Computed values

Task: estimate the a collision-limit estimate on ωB97M-V//PBE0-D3(BJ) result for the gas-phase reaction SnMe(OMe)3 → Sn(OMe)3 + Me (remark: not checked against measurements).
Answer: log10 of an upper bound on the high-pressure rate constant in s⁻¹ (200 °C) -13.1, log10 of an upper bound on the high-pressure rate constant in s⁻¹ (300 °C) -7.5 and log10 of an upper bound on the high-pressure rate constant in s⁻¹ (400 °C) -3.7

Task: estimate the a collision-limit estimate on ωB97M(2)//PBE0-D3(BJ) result for the gas-phase reaction Zr(NMe2)4(py) → Zr(NMe2)4 + pyridine (py: pyridine) (remark: not checked against measurements).
Answer: log10 of an upper bound on the high-pressure rate constant in s⁻¹ (200 °C) 12.6

Q: What does a collision-limit estimate on CCSD(T)//PBE0-D3(BJ) give for the gas-phase reaction Zr(iBu)(NMe2)3 → Zr(NMe2)3 + iBu (remark: not checked against measurements)?
A: The log10 of an upper bound on the high-pressure rate constant in s⁻¹ (200 °C) is -12.5, the log10 of an upper bound on the high-pressure rate constant in s⁻¹ (300 °C) is -6.8 and the log10 of an upper bound on the high-pressure rate constant in s⁻¹ (400 °C) is -2.7.

Q: What does a collision-limit estimate on PBE0-D3(BJ) give for the gas-phase reaction AgBr → Ag + Br (remark: not checked against measurements)?
A: The log10 of an upper bound on the high-pressure rate constant in s⁻¹ (200 °C) is -15.2, the log10 of an upper bound on the high-pressure rate constant in s⁻¹ (300 °C) is -10.0 and the log10 of an upper bound on the high-pressure rate constant in s⁻¹ (400 °C) is -6.4.

Task: estimate the a collision-limit estimate on ωB97M-V//PBE0-D3(BJ) result for the gas-phase reaction ZrCp2(NH2)2 → ZrCp2(NH2) + NH2 (remark: not checked against measurements).
Answer: log10 of an upper bound on the high-pressure rate constant in s⁻¹ (200 °C) -18.9, log10 of an upper bound on the high-pressure rate constant in s⁻¹ (300 °C) -12.5 and log10 of an upper bound on the high-pressure rate constant in s⁻¹ (400 °C) -8.0

Task: estimate the a collision-limit estimate on CCSD(T)//PBE0-D3(BJ) result for the gas-phase reaction TaMeF4 → TaMeF3 + F (remark: not checked against measurements).
Answer: log10 of an upper bound on the high-pressure rate constant in s⁻¹ (200 °C) -48.1, log10 of an upper bound on the high-pressure rate constant in s⁻¹ (300 °C) -36.6 and log10 of an upper bound on the high-pressure rate constant in s⁻¹ (400 °C) -28.5

Q: What does a collision-limit estimate on PBE0-D3(BJ) give for the gas-phase reaction [LiH]2 → 2 LiH (remark: not checked against measurements)?
A: The log10 of an upper bound on the high-pressure rate constant in s⁻¹ (200 °C) is -5.6, the log10 of an upper bound on the high-pressure rate constant in s⁻¹ (300 °C) is -1.8 and the log10 of an upper bound on the high-pressure rate constant in s⁻¹ (400 °C) is 0.9.

Task: estimate the a collision-limit estimate on ωB97M-V//PBE0-D3(BJ) result for the gas-phase reaction SiMe4 → SiMe3 + Me (remark: not checked against measurements).
Answer: log10 of an upper bound on the high-pressure rate constant in s⁻¹ (200 °C) -24.5, log10 of an upper bound on the high-pressure rate constant in s⁻¹ (300 °C) -16.9 and log10 of an upper bound on the high-pressure rate constant in s⁻¹ (400 °C) -11.6

Q: What does a collision-limit estimate on ωB97M-V//PBE0-D3(BJ) give for the gas-phase reaction Ga(NMe2)(OH)2 → Ga(NMe2)(OH) + OH (remark: not checked against measurements)?
A: The log10 of an upper bound on the high-pressure rate constant in s⁻¹ (200 °C) is -28.9, the log10 of an upper bound on the high-pressure rate constant in s⁻¹ (300 °C) is -20.7 and the log10 of an upper bound on the high-pressure rate constant in s⁻¹ (400 °C) is -15.0.

Task: estimate the a collision-limit estimate on CCSD(T)//PBE0-D3(BJ) result for the gas-phase reaction InCl2(NEtMe) → InCl(NEtMe) + Cl (remark: not checked against measurements).
Answer: log10 of an upper bound on the high-pressure rate constant in s⁻¹ (200 °C) -21.3, log10 of an upper bound on the high-pressure rate constant in s⁻¹ (300 °C) -14.5 and log10 of an upper bound on the high-pressure rate constant in s⁻¹ (400 °C) -9.7

Q: What does a collision-limit estimate on PBE0-D3(BJ) give for the gas-phase reaction Ag(thd) → Ag + thd (thd: 2,2,6,6-tetramethyl-3,5-heptanedionato) (remark: not checked against measurements)?
A: The log10 of an upper bound on the high-pressure rate constant in s⁻¹ (200 °C) is -6.8, the log10 of an upper bound on the high-pressure rate constant in s⁻¹ (300 °C) is -2.5 and the log10 of an upper bound on the high-pressure rate constant in s⁻¹ (400 °C) is 0.6.

Q: What does a collision-limit estimate on PBE0-D3(BJ) give for the gas-phase reaction YF3 → YF2 + F (remark: not checked against measurements)?
A: The log10 of an upper bound on the high-pressure rate constant in s⁻¹ (200 °C) is -52.6, the log10 of an upper bound on the high-pressure rate constant in s⁻¹ (300 °C) is -40.5 and the log10 of an upper bound on the high-pressure rate constant in s⁻¹ (400 °C) is -31.9.

Q: What does a collision-limit estimate on CCSD(T)//PBE0-D3(BJ) give for the gas-phase reaction GaF2 → GaF + F (remark: not checked against measurements)?
A: The log10 of an upper bound on the high-pressure rate constant in s⁻¹ (200 °C) is -14.2, the log10 of an upper bound on the high-pressure rate constant in s⁻¹ (300 °C) is -9.0 and the log10 of an upper bound on the high-pressure rate constant in s⁻¹ (400 °C) is -5.4.

Q: What does a collision-limit estimate on r²SCAN-D4//PBE0-D3(BJ) give for the gas-phase reaction Cr(CO)5(PH3) → Cr(CO)5 + PH3 (remark: not checked against measurements)?
A: The log10 of an upper bound on the high-pressure rate constant in s⁻¹ (200 °C) is 1.7, the log10 of an upper bound on the high-pressure rate constant in s⁻¹ (300 °C) is 4.6 and the log10 of an upper bound on the high-pressure rate constant in s⁻¹ (400 °C) is 6.6.

Q: What does a collision-limit estimate on PBE0-D3(BJ) give for the gas-phase reaction Si(NHMe)4 → Si(NHMe)3 + NHMe (remark: not checked against measurements)?
A: The log10 of an upper bound on the high-pressure rate constant in s⁻¹ (200 °C) is -25.6, the log10 of an upper bound on the high-pressure rate constant in s⁻¹ (300 °C) is -17.5 and the log10 of an upper bound on the high-pressure rate constant in s⁻¹ (400 °C) is -11.9.

Task: estimate the a collision-limit estimate on CCSD(T)//PBE0-D3(BJ) result for the gas-phase reaction GeF3Cl → GeF3 + Cl (remark: not checked against measurements).
Answer: log10 of an upper bound on the high-pressure rate constant in s⁻¹ (200 °C) -26.6, log10 of an upper bound on the high-pressure rate constant in s⁻¹ (300 °C) -19.0 and log10 of an upper bound on the high-pressure rate constant in s⁻¹ (400 °C) -13.6

Q: What does a collision-limit estimate on ωB97M(2)//PBE0-D3(BJ) give for the gas-phase reaction Ga(iBu)Cl2 → GaCl2 + iBu (remark: not checked against measurements)?
A: The log10 of an upper bound on the high-pressure rate constant in s⁻¹ (200 °C) is -14.4, the log10 of an upper bound on the high-pressure rate constant in s⁻¹ (300 °C) is -8.4 and the log10 of an upper bound on the high-pressure rate constant in s⁻¹ (400 °C) is -4.1.

Q: What does a collision-limit estimate on ωB97M-V//PBE0-D3(BJ) give for the gas-phase reaction WF5(NCO) → WF5 + NCO (remark: not checked against measurements)?
A: The log10 of an upper bound on the high-pressure rate constant in s⁻¹ (200 °C) is -17.7, the log10 of an upper bound on the high-pressure rate constant in s⁻¹ (300 °C) is -11.1 and the log10 of an upper bound on the high-pressure rate constant in s⁻¹ (400 °C) is -6.5.

Q: What does a collision-limit estimate on CCSD(T)//PBE0-D3(BJ) give for the gas-phase reaction InMe2(OH) → InMe(OH) + Me (remark: not checked against measurements)?
A: The log10 of an upper bound on the high-pressure rate constant in s⁻¹ (200 °C) is -10.5, the log10 of an upper bound on the high-pressure rate constant in s⁻¹ (300 °C) is -5.5 and the log10 of an upper bound on the high-pressure rate constant in s⁻¹ (400 °C) is -2.0.

Q: What does a collision-limit estimate on ωB97M(2)//PBE0-D3(BJ) give for the gas-phase reaction As(NEt2)3 → As(NEt2)2 + NEt2 (remark: not checked against measurements)?
A: The log10 of an upper bound on the high-pressure rate constant in s⁻¹ (200 °C) is -5.0, the log10 of an upper bound on the high-pressure rate constant in s⁻¹ (300 °C) is -0.5 and the log10 of an upper bound on the high-pressure rate constant in s⁻¹ (400 °C) is 2.7.

Task: estimate the a collision-limit estimate on r²SCAN-D4//PBE0-D3(BJ) result for the gas-phase reaction SiFCl3 → SiFCl2 + Cl (remark: not checked against measurements).
Answer: log10 of an upper bound on the high-pressure rate constant in s⁻¹ (200 °C) -32.6, log10 of an upper bound on the high-pressure rate constant in s⁻¹ (300 °C) -23.8 and log10 of an upper bound on the high-pressure rate constant in s⁻¹ (400 °C) -17.7

Task: estimate the a collision-limit estimate on PBE0-D3(BJ) result for the gas-phase reaction HfH2 → HfH + H (remark: not checked against measurements; spin-orbit coupling is treated only roughly).
Answer: log10 of an upper bound on the high-pressure rate constant in s⁻¹ (200 °C) -16.6, log10 of an upper bound on the high-pressure rate constant in s⁻¹ (300 °C) -11.0 and log10 of an upper bound on the high-pressure rate constant in s⁻¹ (400 °C) -7.0

Task: estimate the a collision-limit estimate on ωB97M-V//PBE0-D3(BJ) result for the gas-phase reaction ZrCl4(PMe3) → ZrCl4 + PMe3 (remark: not checked against measurements).
Answer: log10 of an upper bound on the high-pressure rate constant in s⁻¹ (200 °C) 7.4, log10 of an upper bound on the high-pressure rate constant in s⁻¹ (300 °C) 9.3 and log10 of an upper bound on the high-pressure rate constant in s⁻¹ (400 °C) 10.6

Q: What does a collision-limit estimate on r²SCAN-D4//PBE0-D3(BJ) give for the gas-phase reaction YCp3(NMe3) → YCp3 + NMe3 (remark: not checked against measurements)?
A: The log10 of an upper bound on the high-pressure rate constant in s⁻¹ (200 °C) is 12.8.

Q: What does a collision-limit estimate on ωB97M-V//PBE0-D3(BJ) give for the gas-phase reaction GeCl3(acac) → GeCl2(acac) + Cl (acac: acetylacetonato) (remark: not checked against measurements)?
A: The log10 of an upper bound on the high-pressure rate constant in s⁻¹ (200 °C) is -19.8, the log10 of an upper bound on the high-pressure rate constant in s⁻¹ (300 °C) is -13.4 and the log10 of an upper bound on the high-pressure rate constant in s⁻¹ (400 °C) is -8.9.

Q: What does a collision-limit estimate on ωB97M-V//PBE0-D3(BJ) give for the gas-phase reaction P(NHtBu)3 → P(NHtBu)2 + NHtBu (remark: not checked against measurements)?
A: The log10 of an upper bound on the high-pressure rate constant in s⁻¹ (200 °C) is -13.5, the log10 of an upper bound on the high-pressure rate constant in s⁻¹ (300 °C) is -7.3 and the log10 of an upper bound on the high-pressure rate constant in s⁻¹ (400 °C) is -3.0.

Task: estimate the a collision-limit estimate on PBE0-D3(BJ) result for the gas-phase reaction Ga(OMe)3 → Ga(OMe)2 + OMe (remark: not checked against measurements).
Answer: log10 of an upper bound on the high-pressure rate constant in s⁻¹ (200 °C) -18.2, log10 of an upper bound on the high-pressure rate constant in s⁻¹ (300 °C) -11.7 and log10 of an upper bound on the high-pressure rate constant in s⁻¹ (400 °C) -7.1

Q: What does a collision-limit estimate on ωB97M(2)//PBE0-D3(BJ) give for the gas-phase reaction WMeCl5 → WCl5 + Me (remark: not checked against measurements; spin-orbit coupling is treated only roughly)?
A: The log10 of an upper bound on the high-pressure rate constant in s⁻¹ (200 °C) is 6.5, the log10 of an upper bound on the high-pressure rate constant in s⁻¹ (300 °C) is 8.4 and the log10 of an upper bound on the high-pressure rate constant in s⁻¹ (400 °C) is 9.8.

Q: What does a collision-limit estimate on ωB97M(2)//PBE0-D3(BJ) give for the gas-phase reaction CdEt2 → CdEt + Et (remark: not checked against measurements)?
A: The log10 of an upper bound on the high-pressure rate constant in s⁻¹ (200 °C) is -6.3, the log10 of an upper bound on the high-pressure rate constant in s⁻¹ (300 °C) is -1.8 and the log10 of an upper bound on the high-pressure rate constant in s⁻¹ (400 °C) is 1.4.

Q: What does a collision-limit estimate on ωB97M-V//PBE0-D3(BJ) give for the gas-phase reaction AlMe2Cl(PH3) → AlMe2Cl + PH3 (remark: not checked against measurements)?
A: The log10 of an upper bound on the high-pressure rate constant in s⁻¹ (200 °C) is 12.3 and the log10 of an upper bound on the high-pressure rate constant in s⁻¹ (300 °C) is 13.1.

Q: What does a collision-limit estimate on PBE0-D3(BJ) give for the gas-phase reaction [Al(NEtMe)3]2 → 2 Al(NEtMe)3 (remark: not checked against measurements)?
A: The log10 of an upper bound on the high-pressure rate constant in s⁻¹ (200 °C) is -0.4, the log10 of an upper bound on the high-pressure rate constant in s⁻¹ (300 °C) is 3.5 and the log10 of an upper bound on the high-pressure rate constant in s⁻¹ (400 °C) is 6.2.

Task: estimate the a collision-limit estimate on CCSD(T)//PBE0-D3(BJ) result for the gas-phase reaction WOF4(OH2) → WOF4 + H2O (remark: not checked against measurements).
Answer: log10 of an upper bound on the high-pressure rate constant in s⁻¹ (200 °C) 8.4, log10 of an upper bound on the high-pressure rate constant in s⁻¹ (300 °C) 9.8 and log10 of an upper bound on the high-pressure rate constant in s⁻¹ (400 °C) 10.7